We ran PET-OMat-S (machine-learned potential) on CdZnHfSe4 in I-4 and found that its lowest optical phonon at the zone centre (negative if imaginary) is 49.27 cm⁻¹.

When Pu4LaCo3 in I4/mcm is calculated with r2SCAN meta-GGA (remark: doubtful), the lowest optical phonon at the zone centre (negative if imaginary) is -50.07 cm⁻¹.